{"compound": "Y3PtAl3Si2", "space_group": "P-62m", "system": "neutral Y-on-Al antisite, 27-atom cell", "method": "r2SCAN meta-GGA", "avg. 1NN radial relaxation around the defect (+ outward, − inward) [Å]": 0.067, "maximum change in position of a host atom [Å]": 0.138}
{"compound": "CaScSe2", "space_group": "P4/mmm, tetragonal", "system": "Hf substitutional on Ca (Hf_Ca), 1 of 8 replaced", "method": "r2SCAN meta-GGA", "density of states within about 0.4 eV of the Fermi energy [states/eV per atom]": 0.403}
{"compound": "VPdAu", "space_group": "I4mm, tetragonal", "system": "(110) face, 13.6 Å thick", "method": "HSE06 hybrid DFT", "density of states within about 0.2 eV of the Fermi energy [states/eV per atom]": 0.327, "near-EF spin polarization [%]": -3.65, "maximum local spin moment [μB]": 2.639}
{"compound": "Ti3Nb3Ge4", "space_group": "Amm2, orthorhombic", "method": "PET-OMat-S (machine-learned potential)", "θD from elastic constants [K]": 437.7}
{"compound": "Zr2V3Al", "space_group": "R-3m, rhombohedral", "method": "vdW-DF-cx", "elastic constant C33 [GPa]": 239.8, "elastic constant C44 [GPa]": 50.85, "Poisson's ratio (Voigt–Reuss–Hill average)": 0.359}
{"compound": "LiMnF4", "space_group": "P21/c, monoclinic", "system": "(010) face, 9.3 Å thick", "method": "HSEsol", "IP [eV]": 9.1}
{"compound": "ordered Sc0.625In0.375N", "space_group": "Pmmm, orthorhombic", "system": "neutral vacancy on the In sublattice (V_In) (site 3 of 3), relative to the pure elements, supercell of 32 atoms", "method": "DFT-LDA", "remark": "doubtful: it includes the strain energy of another functional's geometry", "E_form [eV]": 4.8}
{"compound": "KAgC2", "space_group": "P4/mmm, tetragonal", "method": "DFT (PBEsol)", "elastic constant C44 [GPa]": 2.37, "Poisson's ratio (Voigt–Reuss–Hill average)": 0.289}
{"compound": "V2Ni3", "space_group": "Cmcm, orthorhombic", "system": "(100) face, 19.0 Å thick", "method": "HSEsol", "density of states within about 0.2 eV of the Fermi energy [states/eV per atom]": 0.399, "near-EF spin polarization [%]": 11.12, "maximum local spin moment [μB]": 1.456}
{"compound": "Hf7TiTa4Fe4", "space_group": "C2/m, monoclinic", "method": "r2SCAN meta-GGA", "atomic volume [Å³/atom]": 18}
{"compound": "HfPd5Cu2", "space_group": "I4/mmm", "system": "(100) surface, 4.0 Å film", "method": "r2SCAN meta-GGA", "density of states within about 0.2 eV of the Fermi energy [states/eV per atom]": 0.210}
{"compound": "Zr6CoSe2", "space_group": "P31m, trigonal", "system": "neutral vacancy on the Zr sublattice (V_Zr) (14-fold site), relative to the pure elements, supercell of 27 atoms", "method": "r2SCAN meta-GGA", "E_form [eV]": 2.5}